{"formula": "Au4Mg3In5", "sg": "P-43m", "xc": "hybrid DFT (HSE06)", "lowest zone-center optical phonon frequency (negative if imaginary) [cm-1]": 63.34}
{"formula": "trigonal BaLaPt2Zn2", "sg": "P-3m1", "xc": "DFT (PBEsol)", "lowest zone-center optical phonon frequency (negative if imaginary) [cm-1]": 57.62}